ωB97X-D3(BJ) predicts that the transition structure for gas-phase ligand exchange, RhH(CO)4 + SiH3N(CH3)2 → Rh(N(CH3)2)(CO)4 + SiH4 (singlet reaction channel) has a breaking Rh–H bond length of 3.45 Å, a Mayer bond order for the Rh-H bond being cleaved of 0.00, a breaking Si–N bond length of 2.72 Å, a Mayer bond order for the Si-N bond being cleaved of 0.10, an interatomic distance R(Rh-N) of the incipient bond of 2.21 Å and a forming-bond Rh-N Mayer BO of 0.50.